Relaxed structures from a DFT study of interstitial K at the perfect 60° dislocation in Si (Fd-3m)

They can include metastable forms and reference structures, such as a clean host or a free molecule. Learned potentials proposed many of the starting structures, and made any amorphous part.

The defect in the dipole's cell (KSi576, charge +1), relaxed in r2SCAN:
577
Lattice="18.2425 -18.9558 -1.0481 21.6862 18.9558 0.6063 0 0 15.3992" pbc="T T T"
Si 23.736 -0.421 -0.248
Si 22.077 -3.567 -0.052
Si 17.614 -2.761 -0.069
Si 19.841 -16.202 0.027
Si 22.122 -15.41 0.034
Si 20.04 -6.718 0.048
Si 22.248 -5.929 0.04
Si 15.466 -3.599 0.006
Si 24.278 -2.748 -0.045
Si 15.58 -15.349 0.104
Si 22.276 -13.043 0.079
Si 24.545 -12.287 0.114
Si 17.88 -12.218 0.105
Si 17.903 -9.868 0.116
Si 24.575 -9.899 0.106
Si 20.11 -9.077 0.085
Si 26.785 -6.707 0.107
Si 15.634 -5.951 0.09
Si 28.946 -3.452 0.097
Si 11.294 -3.185 0.148
Si 15.681 -13.019 0.159
Si 13.54 -9.157 0.186
Si 26.824 -9.113 0.16
Si 13.493 -6.838 0.152
Si 29.019 -5.853 0.163
Si 11.34 -9.896 0.35
Si 10.89 -0.936 0.336
Si 31.258 -2.715 0.358
Si 9.126 -6.149 0.49
Si 30.996 -0.365 0.522
Si 38.82 -0.423 0.537
Si 6.916 -6.802 0.61
Si 9.141 -3.863 0.596
Si 28.879 0.74 0.566
Si 4.99 -2.757 0.767
Si 35.062 2.902 0.802
Si 34.513 0.645 0.867
Si 30.859 3.749 0.876
Si 33.036 6.75 0.895
Si 5.44 -0.42 0.982
Si 7.712 0.306 1.047
Si 1.167 0.412 0.988
Si 30.833 6.054 1.001
Si 8.405 2.615 1.139
Si 28.605 9.846 1.14
Si 28.738 2.975 1.246
Si 10.842 3.289 1.339
Si 10.842 5.742 1.292
Si 26.453 6.79 1.318
Si 13.083 9.061 1.305
Si 26.408 9.113 1.304
Si 24.461 3.572 1.429
Si 17.674 5.917 1.42
Si 24.303 5.926 1.371
Si 13.093 6.635 1.351
Si 19.886 6.713 1.417
Si 19.834 9.077 1.397
Si 15.337 9.87 1.367
Si 22.048 9.875 1.372
Si 22.094 12.235 1.402
Si 15.381 12.267 1.365
Si 17.656 13.033 1.423
Si 24.303 13.058 1.355
Si 24.457 15.41 1.432
Si 15.618 2.727 1.483
Si 22.305 2.748 1.51
Si 17.825 3.551 1.496
Si 17.823 15.404 1.482
Si 20.117 16.194 1.493
Si 27.067 -0.353 1.56
Si 13.966 -0.458 1.671
Si 20.519 -0.412 1.704
Si 16.103 0.389 1.651
Si 22.693 0.404 1.694
Si 18.743 -3.563 1.873
Si 25.484 -3.523 1.927
Si 14.367 -2.809 1.926
Si 20.924 -2.758 1.853
Si 16.576 -16.218 2.005
Si 18.802 -15.39 1.973
Si 18.951 -13.03 2.02
Si 21.184 -12.237 2.008
Si 21.219 -9.871 2.012
Si 16.812 -9.077 2.048
Si 23.453 -9.088 2.023
Si 16.738 -6.73 2.018
Si 23.398 -6.711 1.98
Si 18.92 -5.92 1.967
Si 25.628 -5.904 2.011
Si 27.713 -2.653 1.952
Si 14.624 -12.218 2.097
Si 14.63 -9.893 2.113
Si 27.97 -9.926 2.105
Si 30.217 -6.623 2.115
Si 12.431 -6.196 2.13
Si 12.358 -3.913 2.052
Si 32.407 0.654 2.067
Si 32.506 -5.852 2.223
Si 32.606 -3.449 2.241
Si 10.239 -9.175 2.313
Si 10.226 -6.873 2.374
Si 34.99 -2.717 2.354
Si 37.892 0.39 2.51
Si 5.866 -5.977 2.557
Si 8.121 -2.957 2.555
Si 35.666 -0.416 2.555
Si 5.937 -3.649 2.659
Si 31.916 2.896 2.717
Si 34.059 3.73 2.742
Si 10.842 -0.903 2.779
Si 34.102 6.033 2.82
Si 2.201 -0.401 2.92
Si 8.566 -0.675 2.967
Si 4.488 0.399 2.951
Si 4.965 2.737 3.008
Si 29.738 6.79 2.958
Si 29.706 9.1 3.032
Si 7.308 3.46 3.067
Si 7.424 5.852 3.096
Si 27.588 5.965 3.191
Si 9.711 6.595 3.195
Si 11.959 9.9 3.213
Si 25.315 9.919 3.218
Si 12.147 2.625 3.318
Si 27.7 3.611 3.278
Si 14.284 5.88 3.296
Si 21.006 5.918 3.345
Si 16.517 6.699 3.332
Si 23.194 6.72 3.296
Si 16.478 9.081 3.3
Si 23.139 9.076 3.286
Si 18.717 9.868 3.322
Si 18.767 12.238 3.342
Si 25.346 12.248 3.264
Si 21.011 13.032 3.338
Si 18.987 2.752 3.44
Si 25.569 2.78 3.362
Si 14.392 3.497 3.372
Si 21.171 3.559 3.417
Si 21.188 15.393 3.406
Si 23.434 16.219 3.385
K 29.508 0.146 3.469
Si 12.683 0.305 3.499
Si 17.208 -0.421 3.618
Si 23.914 -0.404 3.634
Si 19.37 0.404 3.601
Si 26.086 0.469 3.585
Si 22.082 -3.558 3.803
Si 17.624 -2.763 3.789
Si 24.293 -2.749 3.822
Si 19.856 -16.193 3.89
Si 15.54 -15.404 3.944
Si 22.131 -15.394 3.89
Si 22.287 -13.027 3.932
Si 20.107 -9.08 3.936
Si 20.042 -6.717 3.898
Si 15.636 -5.951 3.948
Si 22.252 -5.923 3.892
Si 15.479 -3.598 3.853
Si 11.213 -3.004 3.861
Si 15.667 -13.054 4
Si 24.557 -12.265 3.964
Si 17.871 -12.238 3.956
Si 17.899 -9.88 3.967
Si 24.595 -9.872 3.956
Si 26.851 -9.074 4.01
Si 26.831 -6.646 3.958
Si 29.09 -5.762 4.014
Si 29.073 -3.304 3.957
Si 13.547 -9.175 4.07
Si 13.509 -6.867 4.06
Si 11.337 -9.887 4.219
Si 31.578 -2.62 4.195
Si 32.464 -0.335 4.238
Si 9.133 -6.105 4.326
Si 6.922 -6.775 4.448
Si 9.129 -3.805 4.419
Si 38.874 -0.432 4.432
Si 34.703 0.414 4.508
Si 5.015 -2.757 4.633
Si 35.011 2.774 4.613
Si 30.867 3.721 4.728
Si 30.832 6.036 4.834
Si 33.027 6.766 4.77
Si 5.542 -0.432 4.874
Si 1.184 0.419 4.858
Si 7.883 0.285 4.985
Si 8.439 2.622 5
Si 28.607 9.869 4.977
Si 10.849 5.748 5.147
Si 26.451 6.806 5.081
Si 26.407 9.128 5.104
Si 10.858 3.298 5.199
Si 24.305 5.933 5.211
Si 13.098 6.639 5.202
Si 13.088 9.064 5.157
Si 19.833 9.078 5.246
Si 15.339 9.877 5.213
Si 22.048 9.876 5.219
Si 15.383 12.276 5.211
Si 24.307 13.06 5.211
Si 15.604 2.729 5.328
Si 22.301 2.754 5.35
Si 28.757 2.961 5.287
Si 17.818 3.547 5.344
Si 24.454 3.579 5.28
Si 17.669 5.915 5.269
Si 19.882 6.712 5.266
Si 22.095 12.238 5.252
Si 17.66 13.033 5.27
Si 17.827 15.402 5.327
Si 24.472 15.414 5.294
Si 20.122 16.193 5.344
Si 13.83 -0.502 5.493
Si 20.541 -0.412 5.529
Si 15.994 0.379 5.483
Si 22.708 0.41 5.506
Si 18.746 -3.569 5.728
Si 20.925 -2.759 5.706
Si 27.237 -0.312 5.662
Si 18.793 -15.394 5.828
Si 23.411 -6.703 5.83
Si 18.923 -5.926 5.818
Si 12.284 -3.738 5.815
Si 25.526 -3.509 5.773
Si 14.368 -2.808 5.763
Si 27.776 -2.636 5.838
Si 16.56 -16.22 5.858
Si 18.949 -13.034 5.874
Si 14.615 -12.265 5.945
Si 21.185 -12.236 5.861
Si 21.223 -9.869 5.863
Si 16.806 -9.089 5.898
Si 23.46 -9.082 5.873
Si 16.742 -6.736 5.868
Si 12.381 -6.062 5.948
Si 25.646 -5.89 5.864
Si 14.636 -9.941 5.97
Si 27.976 -9.914 5.955
Si 30.231 -6.605 5.974
Si 32.522 -5.863 6.089
Si 32.665 -3.473 6.145
Si 10.239 -9.138 6.161
Si 10.215 -6.838 6.218
Si 35.019 -2.749 6.232
Si 31.459 0.661 6.169
Si 5.881 -5.973 6.412
Si 8.178 -2.958 6.429
Si 35.622 -0.439 6.426
Si 37.864 0.39 6.373
Si 29.137 0.866 6.434
Si 5.976 -3.641 6.526
Si 31.858 2.936 6.629
Si 34.043 3.635 6.568
Si 34.095 5.961 6.654
Si 2.199 -0.403 6.77
Si 4.46 0.41 6.771
Si 29.73 6.817 6.789
Si 8.759 -0.733 6.928
Si 4.97 2.743 6.855
Si 7.312 3.478 6.91
Si 7.427 5.866 6.943
Si 29.71 9.123 6.866
Si 27.518 6.159 7.025
Si 9.713 6.607 7.043
Si 27.585 3.875 7.08
Si 14.282 5.873 7.148
Si 23.199 6.729 7.141
Si 16.477 9.079 7.148
Si 23.141 9.083 7.135
Si 11.964 9.912 7.06
Si 25.329 9.899 7.059
Si 25.36 12.238 7.111
Si 12.15 2.594 7.177
Si 25.558 2.801 7.212
Si 14.389 3.487 7.226
Si 21.011 5.922 7.192
Si 16.514 6.697 7.181
Si 18.716 9.866 7.171
Si 18.766 12.235 7.193
Si 21.008 13.026 7.189
Si 23.422 16.219 7.232
Si 18.985 2.754 7.286
Si 21.17 3.561 7.264
Si 21.182 15.386 7.259
Si 17.202 -0.417 7.425
Si 12.74 0.279 7.421
Si 19.374 0.404 7.419
Si 23.806 -0.405 7.475
Si 25.941 0.457 7.464
Si 22.091 -3.56 7.649
Si 17.611 -2.758 7.63
Si 19.853 -16.201 7.742
Si 22.132 -15.404 7.743
Si 20.043 -6.721 7.748
Si 22.253 -5.924 7.741
Si 15.465 -3.595 7.705
Si 24.299 -2.739 7.661
Si 15.512 -15.423 7.798
Si 22.288 -13.034 7.784
Si 24.558 -12.27 7.816
Si 17.858 -12.245 7.805
Si 17.894 -9.886 7.816
Si 24.596 -9.875 7.807
Si 20.104 -9.083 7.786
Si 26.838 -6.648 7.81
Si 15.635 -5.947 7.79
Si 29.092 -3.306 7.817
Si 11.291 -3.18 7.847
Si 15.654 -13.073 7.856
Si 13.543 -9.147 7.886
Si 26.851 -9.074 7.861
Si 13.495 -6.83 7.852
Si 29.091 -5.759 7.872
Si 10.883 -0.932 8.035
Si 11.345 -9.878 8.053
Si 31.539 -2.627 8.051
Si 32.265 -0.327 8.121
Si 9.123 -6.143 8.192
Si 6.915 -6.801 8.305
Si 9.138 -3.858 8.296
Si 38.86 -0.434 8.294
Si 34.538 0.407 8.303
Si 4.985 -2.759 8.473
Si 34.98 2.743 8.466
Si 30.816 3.839 8.578
Si 33.037 6.773 8.595
Si 5.434 -0.422 8.698
Si 1.192 0.408 8.724
Si 30.824 6.123 8.69
Si 7.707 0.305 8.755
Si 8.406 2.615 8.842
Si 28.604 9.846 8.832
Si 29.064 0.901 8.862
Si 28.656 3.157 8.978
Si 10.843 3.289 9.04
Si 10.844 5.744 8.992
Si 26.429 6.834 8.985
Si 13.087 9.063 9.005
Si 26.394 9.144 8.984
Si 24.44 3.587 9.128
Si 17.673 5.924 9.118
Si 24.291 5.94 9.067
Si 13.095 6.637 9.05
Si 19.886 6.72 9.115
Si 19.832 9.086 9.099
Si 15.343 9.865 9.068
Si 22.047 9.88 9.071
Si 22.089 12.24 9.107
Si 15.392 12.257 9.072
Si 17.667 13.019 9.131
Si 24.302 13.053 9.055
Si 24.45 15.408 9.14
Si 15.618 2.729 9.18
Si 22.29 2.754 9.202
Si 17.824 3.557 9.193
Si 17.844 15.382 9.204
Si 20.13 16.187 9.207
Si 16.1 0.391 9.344
Si 13.964 -0.456 9.366
Si 20.498 -0.415 9.387
Si 27.171 -0.306 9.388
Si 22.665 0.407 9.373
Si 20.918 -2.76 9.547
Si 18.738 -3.569 9.568
Si 25.523 -3.504 9.618
Si 14.366 -2.806 9.625
Si 16.541 -16.236 9.702
Si 18.776 -15.399 9.671
Si 18.94 -13.039 9.719
Si 21.177 -12.239 9.707
Si 21.219 -9.872 9.71
Si 16.796 -9.096 9.745
Si 23.456 -9.083 9.72
Si 16.73 -6.743 9.714
Si 23.409 -6.704 9.677
Si 18.912 -5.929 9.663
Si 25.642 -5.888 9.708
Si 27.765 -2.618 9.665
Si 14.587 -12.258 9.785
Si 14.614 -9.922 9.807
Si 27.973 -9.924 9.804
Si 30.224 -6.624 9.822
Si 12.431 -6.19 9.829
Si 12.357 -3.908 9.75
Si 32.512 -5.882 9.94
Si 31.2 0.704 9.948
Si 10.239 -9.164 10.014
Si 32.634 -3.499 9.983
Si 10.228 -6.865 10.075
Si 34.979 -2.756 10.079
Si 35.507 -0.432 10.232
Si 37.778 0.384 10.208
Si 5.868 -5.984 10.258
Si 8.121 -2.956 10.257
Si 5.939 -3.655 10.36
Si 31.771 2.93 10.446
Si 33.973 3.62 10.396
Si 10.845 -0.902 10.48
Si 34.068 5.95 10.492
Si 8.569 -0.676 10.67
Si 2.188 -0.405 10.66
Si 4.48 0.398 10.672
Si 4.967 2.735 10.715
Si 29.726 6.815 10.667
Si 29.704 9.118 10.735
Si 7.309 3.46 10.77
Si 7.426 5.852 10.797
Si 27.597 3.787 10.948
Si 27.535 6.093 10.889
Si 9.712 6.597 10.894
Si 11.96 9.899 10.911
Si 25.314 9.919 10.922
Si 12.15 2.625 11.017
Si 14.287 5.88 10.995
Si 21.003 5.923 11.045
Si 16.519 6.702 11.036
Si 23.19 6.729 10.997
Si 16.478 9.084 11.009
Si 23.136 9.082 10.988
Si 18.717 9.872 11.033
Si 25.346 12.246 10.966
Si 18.983 2.755 11.138
Si 25.538 2.795 11.061
Si 14.395 3.497 11.072
Si 21.166 3.564 11.117
Si 18.762 12.245 11.065
Si 21.008 13.033 11.051
Si 21.175 15.395 11.134
Si 23.426 16.213 11.101
Si 12.686 0.306 11.199
Si 17.198 -0.423 11.311
Si 23.843 -0.405 11.308
Si 19.355 0.405 11.288
Si 25.993 0.463 11.259
Si 15.477 -3.601 11.549
Si 22.077 -3.563 11.492
Si 17.621 -2.764 11.485
Si 24.285 -2.747 11.502
Si 19.832 -16.201 11.587
Si 15.483 -15.429 11.629
Si 22.114 -15.401 11.587
Si 22.278 -13.034 11.629
Si 20.098 -9.088 11.632
Si 20.036 -6.725 11.592
Si 15.635 -5.954 11.644
Si 22.245 -5.929 11.585
Si 29.055 -3.328 11.646
Si 11.216 -3.003 11.562
Si 15.64 -13.075 11.691
Si 17.848 -12.251 11.65
Si 24.549 -12.272 11.661
Si 17.887 -9.891 11.663
Si 24.589 -9.88 11.653
Si 26.843 -9.083 11.707
Si 26.823 -6.66 11.655
Si 29.073 -5.776 11.713
Si 13.547 -9.179 11.764
Si 13.509 -6.87 11.756
Si 11.343 -9.9 11.907
Si 31.477 -2.657 11.875
Si 32.071 -0.338 11.888
Si 9.135 -6.104 12.028
Si 9.132 -3.805 12.12
Si 34.39 0.414 12.116
Si 6.926 -6.778 12.154
Si 38.736 -0.411 12.163
Si 5.019 -2.762 12.334
Si 34.941 2.737 12.288
Si 30.825 3.774 12.453
Si 33.03 6.75 12.45
Si 5.551 -0.436 12.578
Si 1.099 0.419 12.573
Si 30.823 6.073 12.555
Si 7.889 0.284 12.687
Si 8.442 2.62 12.7
Si 28.609 9.866 12.69
Si 10.85 5.745 12.845
Si 26.435 6.836 12.822
Si 26.401 9.149 12.827
Si 28.667 3.106 12.871
Si 10.861 3.296 12.898
Si 24.296 5.943 12.915
Si 13.099 6.635 12.901
Si 13.087 9.058 12.855
Si 15.336 9.876 12.927
Si 22.05 9.874 12.925
Si 15.372 12.275 12.938
Si 24.311 13.05 12.919
Si 15.606 2.727 13.03
Si 17.82 3.545 13.047
Si 24.444 3.59 12.984
Si 17.671 5.914 12.972
Si 19.885 6.71 12.971
Si 19.835 9.075 12.952
Si 22.098 12.234 12.958
Si 17.644 13.047 12.996
Si 24.477 15.405 12.999
Si 22.292 2.756 13.052
Si 17.783 15.425 13.082
Si 20.082 16.2 13.069
Si 13.834 -0.503 13.194
Si 20.506 -0.417 13.22
Si 27.098 -0.386 13.205
Si 15.998 0.379 13.185
Si 22.658 0.407 13.188
Si 18.742 -3.574 13.423
Si 20.92 -2.762 13.398
Si 16.516 -16.222 13.547
Si 18.763 -15.403 13.517
Si 23.392 -6.72 13.524
Si 18.92 -5.932 13.515
Si 12.286 -3.742 13.514
Si 25.485 -3.534 13.461
Si 14.37 -2.811 13.463
Si 27.721 -2.682 13.498
Si 18.933 -13.04 13.566
Si 14.6 -12.279 13.641
Si 21.171 -12.246 13.556
Si 21.211 -9.878 13.558
Si 16.8 -9.096 13.596
Si 23.447 -9.097 13.569
Si 16.737 -6.742 13.565
Si 12.383 -6.067 13.646
Si 25.621 -5.915 13.556
Si 28.924 0.934 13.619
Si 14.628 -9.953 13.665
Si 27.966 -9.927 13.652
Si 30.204 -6.634 13.669
Si 32.479 -5.848 13.805
Si 31.221 0.624 13.83
Si 10.243 -9.151 13.855
Si 10.219 -6.848 13.915
Si 32.544 -3.442 13.864
Si 34.898 -2.703 13.972
Si 5.884 -5.975 14.115
Si 8.184 -2.958 14.129
Si 37.644 0.411 14.099
Si 5.983 -3.643 14.225
Si 35.262 -0.344 14.169
Si 31.826 2.863 14.311
Si 34.016 3.601 14.264
Si 34.076 5.934 14.343
Si 2.183 -0.402 14.45
Si 4.45 0.409 14.459
Si 4.964 2.74 14.548
Si 29.731 6.809 14.519
Si 8.769 -0.735 14.626
Si 7.307 3.474 14.606
Si 7.421 5.859 14.639
Si 29.712 9.116 14.583
Si 27.522 6.135 14.748
Si 9.709 6.598 14.741
Si 27.605 3.845 14.808
Si 14.282 5.871 14.849
Si 23.144 9.079 14.84
Si 11.955 9.894 14.757
Si 25.332 9.894 14.785
Si 25.365 12.232 14.823
Si 12.151 2.592 14.877
Si 25.562 2.789 14.9
Si 14.39 3.485 14.927
Si 21.013 5.917 14.898
Si 16.514 6.693 14.884
Si 23.201 6.725 14.851
Si 16.476 9.074 14.853
Si 18.714 9.864 14.875
Si 18.764 12.234 14.898
Si 21.007 13.026 14.89
Si 23.42 16.218 14.928
Si 25.857 0.42 15.048
Si 18.988 2.75 14.99
Si 21.174 3.556 14.972
Si 21.179 15.386 14.957
Si 17.205 -0.419 15.133
Si 12.745 0.277 15.123
Si 19.379 0.401 15.129
